Computed values

At the optB88-vdW//rev-vdW-DF2 level, HI on Cl-precovered Ru(0001) (6.9 Cl/nm²) (supercell area of 1.02 nm²) (remark: the same calculation in rev-vdW-DF2 missed its lab check on clean surfaces; an adsorbed state may be short-lived) shows an adsorption energy difference from the bare surface (positive if weaker) of 0.46 eV.